First-principles data

Rh₂FeIn in Fm-3m, No. 225 was studied in r2SCAN, where its incompressibility K equals 187 GPa.
Sr₅Ca₄ in I4/mmm, No. 139 was studied in r2SCAN, where its incompressibility K equals 14.0 GPa.